Relaxed structures from a DFT study of these cases:
- MoCl5 adsorbed on a full inhibitor layer of butanethiol (bound by BuSH → C4H9S* + ½ H2; 5.9 per nm²) on bare Cu(100)
- the reaction [C4H9S]* + MoCl5 → Cl* + [C4H9S]MoCl4 at a full inhibitor layer of butanethiol (bound by BuSH → C4H9S* + ½ H2; 5.9 per nm²) on bare Cu(100)
- the reaction MoCl5 → MoCl4* + Cl* at a full inhibitor layer of butanethiol (bound by BuSH → C4H9S* + ½ H2; 5.9 per nm²) on bare Cu(100)
- MoCl5 adsorbed on a full inhibitor layer of butanethiol (bound by BuSH → C4H9S* + ½ H2; 5.9 per nm²), less one molecule per cell, on bare Cu(100)
- the reaction [C4H9S]* + MoCl5 → Cl* + [C4H9S]MoCl4 at a full inhibitor layer of butanethiol (bound by BuSH → C4H9S* + ½ H2; 5.9 per nm²), less one molecule per cell, on bare Cu(100)
- the reaction MoCl5 → MoCl5* (between the inhibitors) at a full inhibitor layer of butanethiol (bound by BuSH → C4H9S* + ½ H2; 5.9 per nm²), less one molecule per cell, on bare Cu(100)
- the reaction MoCl5 → MoCl4* + Cl* at a full inhibitor layer of butanethiol (bound by BuSH → C4H9S* + ½ H2; 5.9 per nm²), less one molecule per cell, on bare Cu(100)

They can include metastable forms and reference structures, such as a clean host or a free molecule. Learned potentials proposed many of the starting structures, and made any amorphous part.

A slab (C24Cl5Cu64H54MoS6, net moment 1.6 μB), relaxed in r2SCAN+rVV10 with the first 32 atoms held:
154
Lattice="10.07 0 0 0 10.07 0 0 0 30" pbc="T T F"
Cu 1.259 1.259 6
Cu 3.776 1.259 6
Cu 6.294 1.259 6
Cu 8.811 1.259 6
Cu 1.259 3.776 6
Cu 3.776 3.776 6
Cu 6.294 3.776 6
Cu 8.811 3.776 6
Cu 1.259 6.294 6
Cu 3.776 6.294 6
Cu 6.294 6.294 6
Cu 8.811 6.294 6
Cu 1.259 8.811 6
Cu 3.776 8.811 6
Cu 6.294 8.811 6
Cu 8.811 8.811 6
Cu 0 0 7.78
Cu 2.518 0 7.78
Cu 5.035 0 7.78
Cu 7.552 0 7.78
Cu 0 2.518 7.78
Cu 2.518 2.518 7.78
Cu 5.035 2.518 7.78
Cu 7.552 2.518 7.78
Cu 0 5.035 7.78
Cu 2.518 5.035 7.78
Cu 5.035 5.035 7.78
Cu 7.552 5.035 7.78
Cu 0 7.552 7.78
Cu 2.518 7.552 7.78
Cu 5.035 7.552 7.78
Cu 7.552 7.552 7.78
Cu 3.788 1.261 9.548
Cu 3.788 6.296 9.55
Cu 1.232 1.259 9.567
Cu 6.31 1.254 9.554
Cu 8.815 1.266 9.599
Cu 1.248 3.78 9.559
Cu 3.777 3.792 9.595
Cu 6.315 3.78 9.59
Cu 8.792 3.758 9.584
Cu 1.233 6.291 9.571
Cu 6.311 6.288 9.556
Cu 8.815 6.296 9.603
Cu 1.251 8.812 9.556
Cu 3.775 8.823 9.594
Cu 6.313 8.812 9.588
Cu 8.791 8.79 9.578
Cu 2.559 2.58 11.306
Cu 4.981 2.579 11.348
Cu 0.017 5.026 11.336
Cu 2.56 7.614 11.314
Cu 0.017 10.064 11.316
Cu 7.546 2.499 11.413
Cu 2.551 5.009 11.383
Cu 4.979 4.988 11.358
Cu 7.538 5.029 11.45
Cu 7.546 7.531 11.412
Cu 4.982 7.611 11.351
Cu 2.548 10.043 11.378
Cu 4.974 10.018 11.351
Cu 7.538 10.065 11.436
Cu 0.073 2.476 11.463
Cu 0.075 7.509 11.454
S 6.122 1.253 12.767
S 6.126 6.299 12.783
S 8.948 8.843 12.838
S 8.941 3.802 12.862
S 1.734 1.346 12.963
S 1.736 6.378 12.974
H 3.748 1.829 14.172
H 3.745 6.849 14.204
H 0.67 9.337 14.287
H 0.64 4.264 14.355
C 2.699 1.834 14.474
C 9.641 4.155 14.539
C 2.693 6.858 14.498
C 9.677 9.213 14.494
C 6.438 1.22 14.577
C 6.427 6.267 14.601
H 7.489 1.494 14.667
H 2.411 2.865 14.691
H 6.622 4.14 14.697
H 7.484 6.517 14.704
H 2.406 7.89 14.714
H 6.681 9.166 14.679
H 9.276 0.117 14.784
H 9.248 5.134 14.823
H 5.838 2.02 15.014
H 5.838 7.08 15.031
H 5.029 4.728 15.147
H 9.699 2.135 15.243
C 6.102 4.936 15.243
H 9.78 7.195 15.193
H 5.088 9.722 15.175
C 6.159 9.954 15.233
H 2.716 4.921 15.41
H 2.736 9.97 15.402
C 9.355 3.114 15.596
C 9.433 8.17 15.555
C 2.442 0.925 15.66
C 2.412 5.943 15.671
H 8.281 3.039 15.77
H 8.365 8.079 15.76
H 1.372 0.895 15.883
H 1.337 5.904 15.864
H 4.268 1.453 16.65
H 1.166 8.601 16.645
H 7.699 0.118 16.723
H 1.061 3.522 16.741
C 6.512 4.927 16.718
H 4.202 6.45 16.749
C 6.621 9.983 16.691
H 7.593 5.094 16.8
C 0.092 8.535 16.846
C 3.205 1.382 16.898
C 10.052 3.463 16.91
C 3.13 6.368 16.95
H 6.652 2.785 17.011
H 6.82 7.846 17.05
H 6.149 0.756 17.203
H 2.889 2.398 17.156
H 9.741 4.466 17.223
H 6.049 5.772 17.236
H 2.799 7.372 17.237
H 9.853 9.538 17.159
H 5.052 3.456 17.315
C 6.121 3.642 17.426
H 5.235 8.504 17.447
C 6.305 8.715 17.463
H 10.053 1.466 17.75
H 0.082 6.535 17.672
H 3.196 4.391 17.834
H 3.342 9.522 17.883
C 9.75 2.478 18.029
C 9.891 7.553 17.97
C 3.02 0.472 18.104
C 2.89 5.404 18.104
H 8.685 2.458 18.265
H 8.84 7.554 18.256
H 1.975 0.43 18.415
H 1.834 5.369 18.377
H 6.337 3.691 18.493
H 6.605 8.808 18.507
H 0.213 2.743 18.943
H 0.392 7.792 18.868
H 3.605 0.823 18.956
H 3.454 5.688 18.991
Cl 8.124 5.299 19.866
Cl 4.82 7.559 20.369
Cl 5.239 4.421 21.011
Cl 7.887 8.303 21.02
Mo 6.574 6.355 21.163
Cl 6.796 6.2 23.365

A slab (C24Cl5Cu64H54MoS6, net moment 1.6 μB), relaxed in r2SCAN+rVV10 with the first 32 atoms held:
154
Lattice="10.07 0 0 0 10.07 0 0 0 30" pbc="T T F"
Cu 1.259 1.259 6
Cu 3.776 1.259 6
Cu 6.294 1.259 6
Cu 8.811 1.259 6
Cu 1.259 3.776 6
Cu 3.776 3.776 6
Cu 6.294 3.776 6
Cu 8.811 3.776 6
Cu 1.259 6.294 6
Cu 3.776 6.294 6
Cu 6.294 6.294 6
Cu 8.811 6.294 6
Cu 1.259 8.811 6
Cu 3.776 8.811 6
Cu 6.294 8.811 6
Cu 8.811 8.811 6
Cu 0 0 7.78
Cu 2.518 0 7.78
Cu 5.035 0 7.78
Cu 7.552 0 7.78
Cu 0 2.518 7.78
Cu 2.518 2.518 7.78
Cu 5.035 2.518 7.78
Cu 7.552 2.518 7.78
Cu 0 5.035 7.78
Cu 2.518 5.035 7.78
Cu 5.035 5.035 7.78
Cu 7.552 5.035 7.78
Cu 0 7.552 7.78
Cu 2.518 7.552 7.78
Cu 5.035 7.552 7.78
Cu 7.552 7.552 7.78
Cu 3.788 1.26 9.542
Cu 3.788 6.296 9.546
Cu 1.232 1.258 9.563
Cu 6.312 1.253 9.552
Cu 8.815 1.27 9.601
Cu 1.247 3.78 9.556
Cu 3.777 3.794 9.589
Cu 6.315 3.781 9.586
Cu 8.793 3.758 9.584
Cu 1.232 6.292 9.569
Cu 6.313 6.288 9.557
Cu 8.815 6.302 9.606
Cu 1.251 8.811 9.556
Cu 3.777 8.823 9.591
Cu 6.314 8.811 9.586
Cu 8.791 8.789 9.58
Cu 2.561 2.576 11.288
Cu 4.98 2.58 11.339
Cu 0.014 5.027 11.328
Cu 2.563 7.61 11.302
Cu 4.984 7.61 11.349
Cu 4.975 10.019 11.349
Cu 0.015 10.064 11.311
Cu 7.549 2.502 11.414
Cu 2.55 5.009 11.378
Cu 4.975 4.988 11.354
Cu 7.544 7.532 11.423
Cu 2.55 10.043 11.373
Cu 7.535 10.068 11.438
Cu 0.08 2.479 11.478
Cu 7.534 5.033 11.451
Cu 0.083 7.512 11.474
S 6.118 1.263 12.757
S 6.116 6.289 12.784
S 8.94 8.858 12.84
S 1.713 1.35 12.943
S 8.937 3.816 12.859
S 1.723 6.381 12.961
H 3.699 1.989 14.126
H 3.707 6.985 14.171
H 0.592 9.471 14.331
C 2.655 1.917 14.439
H 0.588 4.395 14.366
C 9.601 4.192 14.546
C 2.659 6.921 14.475
C 9.609 9.255 14.515
C 6.413 1.248 14.572
C 6.407 6.27 14.605
H 7.461 1.532 14.671
H 2.293 2.926 14.651
H 6.675 4.15 14.733
H 7.454 6.558 14.703
H 2.305 7.932 14.694
H 6.684 9.198 14.696
H 9.124 0.113 14.825
H 9.128 5.125 14.856
H 5.803 2.046 14.997
H 5.794 7.067 15.029
H 9.845 7.226 15.144
H 5.074 9.736 15.149
H 9.799 2.156 15.169
H 5.074 4.693 15.211
C 6.14 9.984 15.232
C 6.141 4.938 15.275
H 2.811 4.988 15.391
H 2.828 10.063 15.372
C 9.43 8.161 15.537
C 2.477 1 15.631
C 9.406 3.098 15.569
C 2.455 5.992 15.654
H 8.368 7.993 15.722
H 8.341 2.952 15.761
H 1.415 0.906 15.875
H 1.388 5.895 15.868
H 4.284 1.653 16.58
H 1.101 3.578 16.699
C 6.59 4.99 16.739
H 4.243 6.587 16.685
H 1.103 8.683 16.689
C 6.562 10.024 16.701
H 7.633 0.187 16.761
H 7.667 5.199 16.779
C 3.235 1.51 16.852
C 0.032 3.437 16.885
C 3.178 6.477 16.909
C 0.035 8.516 16.859
H 2.857 2.502 17.12
H 6.793 2.856 17.11
H 6.839 7.898 17.064
H 6.054 0.784 17.2
H 6.114 5.833 17.246
H 2.818 7.479 17.166
H 9.702 9.465 17.228
H 9.73 4.398 17.255
H 5.21 8.476 17.382
H 5.211 3.518 17.521
C 6.283 3.727 17.525
C 6.266 8.74 17.454
H 0.151 1.397 17.605
H 0.189 6.472 17.555
H 3.504 9.655 17.814
H 3.354 4.544 17.869
C 9.895 7.439 17.906
C 9.891 2.376 17.954
C 3.136 0.583 18.056
C 3 5.55 18.103
H 8.833 7.324 18.133
H 8.837 2.297 18.23
H 2.104 0.483 18.398
H 1.954 5.474 18.404
H 6.508 8.829 18.512
H 6.595 3.843 18.563
H 0.342 7.669 18.839
H 3.726 0.957 18.894
H 0.378 2.613 18.862
H 3.569 5.904 18.963
Cl 8.923 4.925 19.989
Cl 6.097 6.453 20.106
Cl 8.166 8.887 20.672
Mo 8.182 6.685 21.244
Cl 0.282 6.95 22.035
Cl 7.301 6.175 23.212

A slab (C24Cu64H54S6), relaxed in r2SCAN+rVV10 with the first 32 atoms held:
148
Lattice="10.07 0 0 0 10.07 0 0 0 27.5" pbc="T T F"
Cu 1.259 1.259 6
Cu 3.776 1.259 6
Cu 6.294 1.259 6
Cu 8.811 1.259 6
Cu 1.259 3.776 6
Cu 3.776 3.776 6
Cu 6.294 3.776 6
Cu 8.811 3.776 6
Cu 1.259 6.294 6
Cu 3.776 6.294 6
Cu 6.294 6.294 6
Cu 8.811 6.294 6
Cu 1.259 8.811 6
Cu 3.776 8.811 6
Cu 6.294 8.811 6
Cu 8.811 8.811 6
Cu 0 0 7.78
Cu 2.518 0 7.78
Cu 5.035 0 7.78
Cu 7.552 0 7.78
Cu 0 2.518 7.78
Cu 2.518 2.518 7.78
Cu 5.035 2.518 7.78
Cu 7.552 2.518 7.78
Cu 0 5.035 7.78
Cu 2.518 5.035 7.78
Cu 5.035 5.035 7.78
Cu 7.552 5.035 7.78
Cu 0 7.552 7.78
Cu 2.518 7.552 7.78
Cu 5.035 7.552 7.78
Cu 7.552 7.552 7.78
Cu 3.777 6.291 9.547
Cu 6.279 6.282 9.54
Cu 1.242 1.251 9.565
Cu 3.799 1.282 9.558
Cu 6.298 1.251 9.55
Cu 8.831 1.257 9.587
Cu 1.271 3.789 9.578
Cu 3.792 3.82 9.583
Cu 6.309 3.799 9.552
Cu 8.811 3.755 9.587
Cu 1.249 6.285 9.597
Cu 8.808 6.28 9.588
Cu 1.245 8.804 9.565
Cu 3.77 8.809 9.596
Cu 6.3 8.815 9.575
Cu 8.775 8.795 9.576
Cu 7.572 2.509 11.326
Cu 2.593 2.58 11.289
Cu 5.011 2.735 11.339
Cu 4.979 7.568 11.344
Cu 10.069 10.052 11.348
Cu 0.018 5.035 11.351
Cu 2.676 5.009 11.415
Cu 7.503 4.995 11.413
Cu 0.007 7.509 11.389
Cu 7.463 7.473 11.362
Cu 2.502 7.565 11.364
Cu 2.545 10.032 11.352
Cu 5.006 10.042 11.365
Cu 7.543 10.047 11.428
Cu 0.026 2.513 11.481
S 6.187 1.363 12.712
S 5.94 6.045 12.662
S 1.518 1.352 12.798
S 8.892 8.759 12.861
S 8.939 3.887 12.954
Cu 3.778 8.837 12.997
S 1.833 6.293 13.103
H 3.884 2.591 14.211
H 0.719 9.221 14.216
H 3.884 6.659 14.315
H 7.549 6.686 14.322
H 7.734 1.679 14.444
C 6.488 6.436 14.37
H 3.786 0.871 14.53
C 6.671 1.444 14.481
C 1.905 1.866 14.527
H 0.515 4.562 14.538
C 9.724 9.189 14.46
H 1.505 2.873 14.622
C 2.834 6.798 14.585
H 9.401 0.135 14.704
C 9.522 4.349 14.655
H 5.953 7.333 14.698
H 2.648 7.876 14.736
C 3.379 1.845 14.837
H 6.917 9.414 14.824
H 6.15 2.306 14.902
H 6.715 4.376 14.885
H 9.035 5.296 14.888
H 1.345 1.194 15.181
C 6.418 0.194 15.298
H 5.161 5.041 15.336
C 6.235 5.266 15.305
H 9.767 7.229 15.305
H 5.349 10.022 15.31
H 9.558 2.328 15.398
C 9.462 8.237 15.603
C 9.26 3.323 15.743
H 2.72 4.97 15.683
C 2.488 6.029 15.847
H 8.394 8.192 15.832
H 8.191 3.263 15.954
H 1.41 6.083 16.029
C 3.665 2.092 16.316
H 4.746 2.16 16.459
H 3.269 3.072 16.605
H 1.24 8.63 16.621
C 6.919 0.39 16.729
H 8.012 0.462 16.72
C 6.754 5.535 16.715
H 7.844 5.641 16.688
H 1.02 3.649 16.826
C 0.169 8.666 16.844
H 3.386 0.023 16.896
H 4.311 6.508 16.881
C 10.014 3.648 17.031
H 6.564 1.355 17.106
C 3.236 6.535 17.077
H 6.374 6.503 17.056
H 10.016 9.717 17.061
C 3.102 1.022 17.244
H 2.991 7.59 17.245
H 2.013 1.053 17.289
H 9.769 4.668 17.349
H 6.707 3.482 17.416
H 6.841 8.39 17.359
C 6.355 4.468 17.723
H 5.386 9.305 17.736
C 6.475 9.364 17.685
H 5.27 4.41 17.816
H 9.946 1.651 17.871
H 0.02 6.76 17.857
C 9.928 7.819 18.069
C 9.71 2.677 18.163
H 3.134 4.674 18.195
H 3.476 1.14 18.263
C 2.919 5.736 18.336
H 8.654 2.704 18.438
H 8.886 7.936 18.372
H 1.864 5.818 18.601
H 6.768 4.675 18.714
H 6.85 9.538 18.696
H 0.489 8.09 18.918
H 0.227 2.909 19.055
H 3.506 6.083 19.189

A slab (C24Cl5Cu64H54MoS6, net moment 2.2 μB), relaxed in r2SCAN+rVV10 with the first 32 atoms held:
154
Lattice="10.07 0 0 0 10.07 0 0 0 30" pbc="T T F"
Cu 1.259 1.259 6
Cu 3.776 1.259 6
Cu 6.294 1.259 6
Cu 8.811 1.259 6
Cu 1.259 3.776 6
Cu 3.776 3.776 6
Cu 6.294 3.776 6
Cu 8.811 3.776 6
Cu 1.259 6.294 6
Cu 3.776 6.294 6
Cu 6.294 6.294 6
Cu 8.811 6.294 6
Cu 1.259 8.811 6
Cu 3.776 8.811 6
Cu 6.294 8.811 6
Cu 8.811 8.811 6
Cu 0 0 7.78
Cu 2.518 0 7.78
Cu 5.035 0 7.78
Cu 7.552 0 7.78
Cu 0 2.518 7.78
Cu 2.518 2.518 7.78
Cu 5.035 2.518 7.78
Cu 7.552 2.518 7.78
Cu 0 5.035 7.78
Cu 2.518 5.035 7.78
Cu 5.035 5.035 7.78
Cu 7.552 5.035 7.78
Cu 0 7.552 7.78
Cu 2.518 7.552 7.78
Cu 5.035 7.552 7.78
Cu 7.552 7.552 7.78
Cu 6.304 1.248 9.549
Cu 3.803 1.279 9.548
Cu 3.783 6.29 9.532
Cu 1.232 1.25 9.554
Cu 8.826 1.259 9.592
Cu 1.251 3.786 9.564
Cu 3.801 3.811 9.562
Cu 6.321 3.802 9.551
Cu 8.825 3.772 9.611
Cu 1.233 6.293 9.583
Cu 6.288 6.282 9.552
Cu 8.807 6.269 9.611
Cu 1.234 8.802 9.563
Cu 3.769 8.802 9.592
Cu 6.301 8.808 9.579
Cu 8.772 8.803 9.583
Cu 7.561 2.509 11.335
Cu 2.587 2.576 11.259
Cu 5.005 2.732 11.323
Cu 2.648 5.002 11.317
Cu 2.553 10.019 11.312
Cu 7.51 5.003 11.446
Cu 7.446 7.48 11.397
Cu 10.06 7.533 11.374
Cu 2.508 7.562 11.36
Cu 4.95 7.574 11.355
Cu 4.989 10.013 11.358
Cu 7.535 10.045 11.443
Cu 0.005 10.058 11.381
Cu 0.024 2.513 11.478
Cu 0.062 5.048 11.456
S 6.157 1.357 12.684
S 5.933 6.076 12.663
S 1.523 1.332 12.751
S 8.887 3.831 12.948
S 8.882 8.765 12.861
S 1.706 6.179 12.975
Cu 3.71 8.824 13.042
H 3.647 2.966 13.948
H 3.663 6.371 14.299
H 7.455 6.826 14.346
H 0.643 9.156 14.331
C 6.643 1.561 14.441
H 7.704 1.796 14.378
H 2.979 4.748 14.419
C 6.412 6.514 14.385
H 3.962 1.325 14.473
C 1.904 1.839 14.48
C 2.749 5.809 14.486
C 9.635 9.183 14.511
H 0.433 4.472 14.561
H 9.334 0.146 14.706
C 3.353 2.202 14.68
H 1.257 2.693 14.663
C 9.437 4.283 14.676
H 5.807 7.379 14.677
H 6.113 2.45 14.787
H 8.962 5.243 14.883
H 6.929 9.574 14.937
H 6.759 4.483 14.964
H 1.611 1.006 15.12
Cl 3.289 8.982 15.13
H 5.318 0.082 15.25
C 6.367 0.363 15.314
C 6.218 5.353 15.345
H 5.164 5.073 15.375
H 9.612 7.255 15.438
H 9.471 2.275 15.47
H 1.696 7.183 15.737
C 9.262 8.269 15.656
C 9.154 3.277 15.779
C 2.154 6.202 15.829
H 8.178 8.215 15.773
H 8.082 3.214 15.964
C 3.6 2.707 16.1
H 1.373 5.504 16.134
H 4.643 3.023 16.182
H 3.003 3.607 16.265
H 4.104 6.793 16.478
C 6.708 5.718 16.746
H 7.786 5.91 16.705
C 6.715 0.637 16.775
H 0.892 8.881 16.831
H 7.783 0.853 16.87
H 0.872 3.665 16.926
C 3.246 6.268 16.903
H 3.755 0.737 17.023
H 6.249 6.666 17.041
C 9.882 8.759 16.965
H 6.193 1.542 17.107
C 9.86 3.631 17.09
C 3.296 1.707 17.204
H 3.582 5.26 17.151
H 9.489 9.755 17.19
H 2.225 1.548 17.346
H 9.566 4.64 17.399
H 6.83 8.632 17.365
H 6.773 3.685 17.527
H 5.257 9.36 17.654
C 6.333 9.548 17.683
C 6.412 4.674 17.814
H 9.965 6.82 17.922
H 9.915 1.643 17.956
H 5.342 4.587 18.008
H 2.572 8.024 17.977
H 3.701 2.098 18.144
C 9.596 7.826 18.132
C 9.563 2.645 18.213
C 2.833 6.983 18.179
H 8.526 7.753 18.333
H 8.494 2.581 18.424
H 1.98 6.503 18.659
H 6.616 9.741 18.719
H 6.893 4.934 18.76
H 3.654 6.982 18.901
H 0.015 8.172 19.044
H 0 2.942 19.131
Cl 2.61 4.002 19.996
Cl 2.178 0.189 20.116
Cl 5.62 2.035 20.27
Mo 3.398 2.007 20.714
Cl 3.217 2.061 22.945

A slab (C24Cl5Cu64H54MoS6, net moment 2.2 μB), relaxed in r2SCAN+rVV10 with the first 32 atoms held:
154
Lattice="10.07 0 0 0 10.07 0 0 0 30" pbc="T T F"
Cu 1.259 1.259 6
Cu 3.776 1.259 6
Cu 6.294 1.259 6
Cu 8.811 1.259 6
Cu 1.259 3.776 6
Cu 3.776 3.776 6
Cu 6.294 3.776 6
Cu 8.811 3.776 6
Cu 1.259 6.294 6
Cu 3.776 6.294 6
Cu 6.294 6.294 6
Cu 8.811 6.294 6
Cu 1.259 8.811 6
Cu 3.776 8.811 6
Cu 6.294 8.811 6
Cu 8.811 8.811 6
Cu 0 0 7.78
Cu 2.518 0 7.78
Cu 5.035 0 7.78
Cu 7.552 0 7.78
Cu 0 2.518 7.78
Cu 2.518 2.518 7.78
Cu 5.035 2.518 7.78
Cu 7.552 2.518 7.78
Cu 0 5.035 7.78
Cu 2.518 5.035 7.78
Cu 5.035 5.035 7.78
Cu 7.552 5.035 7.78
Cu 0 7.552 7.78
Cu 2.518 7.552 7.78
Cu 5.035 7.552 7.78
Cu 7.552 7.552 7.78
Cu 3.804 1.278 9.547
Cu 3.785 6.291 9.534
Cu 1.233 1.248 9.552
Cu 6.305 1.248 9.551
Cu 8.825 1.257 9.592
Cu 1.252 3.786 9.563
Cu 3.802 3.812 9.561
Cu 6.321 3.803 9.552
Cu 8.824 3.772 9.61
Cu 1.233 6.292 9.585
Cu 6.287 6.284 9.552
Cu 8.807 6.269 9.61
Cu 1.233 8.8 9.561
Cu 3.771 8.801 9.591
Cu 6.299 8.811 9.582
Cu 8.77 8.804 9.585
Cu 7.561 2.509 11.335
Cu 2.589 2.576 11.257
Cu 5.005 2.733 11.321
Cu 2.65 5.001 11.316
Cu 2.556 10.012 11.307
Cu 7.514 5.001 11.447
Cu 7.445 7.48 11.394
Cu 10.059 7.532 11.372
Cu 2.507 7.561 11.365
Cu 4.946 7.582 11.364
Cu 4.987 10.015 11.369
Cu 0.005 10.057 11.384
Cu 0.022 2.514 11.471
Cu 0.063 5.046 11.455
Cu 7.535 10.046 11.453
S 1.522 1.322 12.733
S 6.152 1.365 12.688
S 5.943 6.085 12.663
S 8.887 8.76 12.864
S 8.892 3.829 12.953
S 1.728 6.175 12.983
Cu 3.695 8.833 13.062
H 3.626 2.936 13.963
H 3.683 6.433 14.312
H 7.469 6.845 14.338
H 0.657 9.15 14.324
H 7.655 1.872 14.4
H 3.076 4.776 14.39
C 6.426 6.534 14.381
H 3.941 1.307 14.532
C 6.606 1.588 14.452
C 1.877 1.807 14.468
C 2.795 5.825 14.477
C 9.651 9.183 14.509
H 0.444 4.452 14.565
H 9.354 0.149 14.697
C 3.319 2.182 14.701
H 1.22 2.653 14.65
C 9.445 4.279 14.682
H 5.822 7.401 14.669
H 6.031 2.449 14.797
H 8.985 5.247 14.884
H 6.985 9.614 14.938
H 6.778 4.508 14.972
H 1.58 0.966 15.093
H 5.341 0.041 15.227
Cl 3.281 8.984 15.16
C 6.375 0.371 15.311
C 6.233 5.379 15.346
H 5.18 5.095 15.373
H 9.457 2.276 15.495
H 9.624 7.263 15.456
C 9.282 8.282 15.666
C 9.148 3.284 15.793
C 2.17 6.152 15.822
H 1.697 7.131 15.767
H 8.199 8.235 15.793
H 8.074 3.232 15.972
C 3.501 2.723 16.117
H 1.393 5.431 16.078
H 4.53 3.078 16.234
H 2.868 3.606 16.228
H 3.995 6.908 16.642
C 6.715 5.753 16.747
H 7.789 5.962 16.708
C 6.68 0.65 16.782
H 0.929 8.864 16.835
H 7.742 0.88 16.91
H 0.86 3.67 16.945
C 3.23 6.181 16.925
H 3.724 5.211 16.98
H 6.239 6.693 17.04
C 9.914 8.783 16.965
H 6.136 1.546 17.1
C 9.848 3.646 17.105
H 3.806 0.862 17.206
H 2.141 1.421 17.23
C 3.182 1.753 17.243
H 9.555 9.799 17.16
H 9.56 4.661 17.4
H 6.815 8.647 17.373
H 6.787 3.716 17.516
H 5.217 9.341 17.602
C 6.288 9.552 17.675
C 6.436 4.705 17.816
H 9.89 1.669 17.995
H 5.37 4.616 18.031
H 9.931 6.869 17.978
H 3.346 2.254 18.2
C 9.544 2.676 18.239
C 9.589 7.891 18.155
C 2.677 6.535 18.295
H 2.249 7.538 18.297
H 8.516 7.856 18.346
H 8.476 2.621 18.453
H 1.9 5.833 18.608
H 6.527 9.748 18.721
H 6.935 4.956 18.754
H 3.464 6.51 19.051
H 0.009 8.247 19.063
H 10.054 2.98 19.154
Cl 2.771 9.841 20.094
Cl 5.773 2.14 20.166
Cl 2.534 3.532 20.673
Mo 3.72 1.632 20.971
Cl 3.896 1.214 23.163

A slab (C24Cl5Cu64H54MoS6, net moment 2.1 μB), relaxed in r2SCAN+rVV10 with the first 32 atoms held:
154
Lattice="10.07 0 0 0 10.07 0 0 0 30" pbc="T T F"
Cu 1.259 1.259 6
Cu 3.776 1.259 6
Cu 6.294 1.259 6
Cu 8.811 1.259 6
Cu 1.259 3.776 6
Cu 3.776 3.776 6
Cu 6.294 3.776 6
Cu 8.811 3.776 6
Cu 1.259 6.294 6
Cu 3.776 6.294 6
Cu 6.294 6.294 6
Cu 8.811 6.294 6
Cu 1.259 8.811 6
Cu 3.776 8.811 6
Cu 6.294 8.811 6
Cu 8.811 8.811 6
Cu 0 0 7.78
Cu 2.518 0 7.78
Cu 5.035 0 7.78
Cu 7.552 0 7.78
Cu 0 2.518 7.78
Cu 2.518 2.518 7.78
Cu 5.035 2.518 7.78
Cu 7.552 2.518 7.78
Cu 0 5.035 7.78
Cu 2.518 5.035 7.78
Cu 5.035 5.035 7.78
Cu 7.552 5.035 7.78
Cu 0 7.552 7.78
Cu 2.518 7.552 7.78
Cu 5.035 7.552 7.78
Cu 7.552 7.552 7.78
Cu 6.318 1.282 9.546
Cu 6.308 6.291 9.542
Cu 8.798 8.82 9.546
Cu 1.233 1.238 9.551
Cu 3.752 1.262 9.552
Cu 8.792 1.279 9.605
Cu 1.275 3.791 9.61
Cu 3.781 3.784 9.616
Cu 6.306 3.779 9.572
Cu 8.83 3.759 9.583
Cu 1.272 6.258 9.646
Cu 3.768 6.272 9.562
Cu 8.844 6.298 9.576
Cu 1.24 8.798 9.578
Cu 3.763 8.82 9.566
Cu 6.285 8.82 9.553
Cu 4.982 2.585 11.341
Cu 5.056 5.034 11.348
Cu 7.583 5.045 11.329
Cu 2.511 7.497 11.311
Cu 7.501 7.514 11.319
Cu 4.983 7.588 11.301
Cu 4.979 10.068 11.287
Cu 7.484 0.036 11.387
Cu 10.061 0.011 11.375
Cu 0.019 2.52 11.395
Cu 2.546 2.523 11.351
Cu 0.057 7.512 11.414
Cu 2.51 10.031 11.38
Cu 7.534 2.556 11.497
Cu 2.633 4.973 11.543
Cu 0.087 5.051 11.453
S 8.754 8.8 12.67
S 6.061 1.256 12.794
S 1.336 1.352 12.839
S 8.769 3.9 12.906
Cl 6.127 6.422 12.952
Cl 3.419 8.485 13.226
Cl 0.632 6.628 13.794
S 3.133 5.066 13.867
H 4.769 3.418 14.109
H 1.594 3.079 14.427
H 6.977 4.393 14.37
H 8.216 5.645 14.392
C 9.043 9.136 14.437
H 8.686 0.091 14.55
H 4.491 1.443 14.528
C 8.043 4.575 14.476
H 0.06 9.141 14.512
C 5.571 1.313 14.577
C 1.564 1.995 14.564
H 2.557 1.636 14.832
C 4.415 4.174 14.805
H 6.03 2.222 14.966
H 5.217 4.887 14.984
H 5.489 9.288 14.975
Mo 2.609 6.983 15.193
H 7.374 8.068 15.338
H 7.003 0 15.414
C 5.925 0.118 15.411
H 9.641 1.915 15.359
H 8.917 7.229 15.376
C 8.449 8.203 15.473
C 0.57 1.569 15.618
H 0.545 0.49 15.673
H 9.649 4.034 15.797
C 8.558 4.056 15.795
H 8.2 3.036 15.972
H 3.996 2.511 16.112
C 3.871 3.595 16.121
Cl 4.821 7.068 16.056
H 2.798 3.767 16.16
Cl 2.355 9.142 16.204
H 7.017 5.225 16.765
H 8.614 5.921 16.804
C 8.778 8.802 16.841
H 8.553 9.87 16.802
C 5.448 0.283 16.86
H 4.408 0.618 16.862
C 8.075 4.982 16.91
C 1.014 2.08 16.99
H 0.986 3.174 17.017
S 1.517 6.047 16.986
H 9.861 8.741 16.975
H 2.06 1.799 17.126
H 6.411 2.198 17.212
H 5.422 9.364 17.318
C 4.456 4.107 17.435
H 5.536 3.95 17.461
H 4.312 5.181 17.516
C 6.314 1.22 17.684
H 7.316 0.816 17.814
H 7.011 8.005 17.834
C 8.067 8.19 18.041
H 9.222 1.711 18.056
H 0.365 0.44 18.241
C 0.22 1.517 18.158
H 3.111 7.33 18.248
C 8.306 4.44 18.311
H 8.519 7.246 18.337
H 7.779 3.498 18.476
H 9.37 4.263 18.489
C 2.264 6.705 18.527
H 3.899 2.33 18.573
C 3.807 3.417 18.628
H 5.9 1.382 18.68
H 2.738 3.644 18.672
H 0.843 8.292 18.743
H 8.133 8.86 18.903
H 0.548 1.973 19.096
H 7.953 5.149 19.063
H 2.636 5.842 19.085
C 1.252 7.481 19.351
H 4.26 3.744 19.567
H 0.413 6.83 19.619
H 2.712 8.713 20.33
C 1.874 8.068 20.613
H 0.462 9.695 20.84
H 2.296 7.263 21.224
C 0.861 8.864 21.426
H 0.018 8.235 21.722
H 1.306 9.276 22.332
